Simulation summary

Crystal	Symmetry	Theory	Direct optical absorption onset E_onset at 1 μm⁻¹ [eV]	Calculated blueshift of the absorption onset from the bandgap [eV]	Direct optical absorption onset E_onset at 10 μm⁻¹ [eV]	Coefficient of direct absorption for 589 nm light [per μm]	Ideal PCE at 0.5 μm absorber thickness (direct transitions only) [%]
KSr₄(BO₃)₃	#40	r2SCAN shifted to the HSE06 gap	6.80	0.80	7.72	0.00	0.0
LiAcOBr₂	#129	r2SCAN shifted to the HSE06 gap	5.86	0.57	6.62	0.00	0.0
LiTlCa₂Cl₆	#146	r2SCAN+rVV10 shifted to the HSE06 gap	5.22	0.03	5.71	0.00	0.0
Ra2PoF8	Imm2	r2SCAN shifted to the HSE06 gap	6.65	0.19	6.67	0.00	0.0
K₆Br₂Cl₃F	#12	r2SCAN+rVV10 shifted to the HSE06 gap	6.02	0.10	7.17	0.00	0.0
TiSnGeO₆	#163	r2SCAN shifted to the HSE06 gap	4.57	0.47	4.83	0.00	0.0
BaInF₆	#13	r2SCAN shifted to the HSE06 gap	3.14	0.07	3.19	0.00	3.1
Ba2Zn2ClF7	P21/m	r2SCAN shifted to the HSE06 gap	6.81	0.46	7.80	0.00	0.0